Simulation summary

With N12, we obtain for tetragonal Ge2Sn(001) surface (I41/amd, No. 141) (9.0-Å-thick slab passivated with hydrogen) (remark: doubtful: it includes the strain energy of another functional's geometry) a γ (relative to bulk and molecular H2) of 0.546 J/m².
Calculations on monoclinic Si(010) surface (P21/m, No. 11) (7.7-Å-thick slab passivated with hydrogen) with DFT-LDA (remark: doubtful: it includes the strain energy of another functional's geometry) yield a γ (relative to bulk and molecular H2) of 0.065 J/m².